{"compound": "substitutional Mn at the Rh site of the Σ5 (310)[001] symmetric tilt grain boundary in CsCl-type RhAl", "system": "substitutional at the most compressed Rh site, one solute per 0.84 nm²", "method": "r2SCAN", "remark": "not checked against measurements", "solute segregation energy, referenced to a substitutional site in bulk RhAl (negative values favour segregation) [eV]": 0.13}